Simulation summary

At the rVV10 level, CmPt2 (Fd-3m) (uniaxial [111] strain of +0.5%) shows a net spin moment of 2.32 Bohr magnetons per atom.

At the DFT (PBEsol) level, Zn2Cd3S3Se2 (R3m) shows a ΔEf of -0.61 eV atom⁻¹.

According to rev-vdW-DF2, SnIn2Se4 (R3m) (R3m ordering, 10% unlike pairs) has a ΔEf of -0.47 eV atom⁻¹.

According to DFT (r2SCAN), Ta4MoRuC2N4 (Cm) has an atomic volume of 11.5 Å³/atom.

According to MS-PBEl, ordered W0.0625Mo0.9375 (Pm-3m) has an electronic DOS in a window of about ±0.4 eV centered on the Fermi energy of 0.628 states/eV per atom.

According to DFT (PBEsol), ordered In0.5Ga0.5P0.25Sb0.75 (P3m1) (-0.8% biaxial strain parallel to (0001)) has a theoretical energy gap of 0.00 eV.

According to vdW-DF2, KRbMnF5 (Pmmm) (remark: doubtful: it includes the strain energy of another functional's geometry) has a ΔEf of -3.08 eV atom⁻¹.

According to HSE06+BSE, thionyl chloride (P2_1/c) (P = 2 GPa) has an EB of the lowest-lying direct exciton of 1.835 eV, a photon energy of the first optically allowed exciton resonance of 3.163 eV and a refractive index n at 589 nm with electron-hole interaction of 2.015.